Calculated properties

r2SCAN+rVV10 run on AlInPO5 in P1 (remark: doubtful: it includes the strain energy of another functional's geometry) finished: formation energy per atom = -2.53 eV per atom
PET-OMat-S (machine-learned potential) run on AlCo2Ni in I4/mmm finished: formation energy per atom = -0.25 eV per atom
DFT (PBEsol) run on GeSiO4 in C2 finished: formation energy per atom = -2.27 eV per atom
DFT (PBE) run on RuNiSi2 in Pmn21 finished: formation energy per atom = -0.57 eV per atom
SevenNet-0+D3(BJ) (machine-learned potential) run on AlGa2O6Sc in R3 finished: formation energy per atom = -2.65 eV per atom
PBE+D3(BJ) run on BrFe2P in P4mm finished: formation energy per atom = -0.06 eV per atom
DFT-LDA run on CdMg2O2S2Zn in Pm finished: formation energy per atom = -1.62 eV per atom
DFT (PBEsol) run on GeNi2Si in Pmc21 (remark: doubtful: it includes the strain energy of another functional's geometry) finished: formation energy per atom = -0.46 eV per atom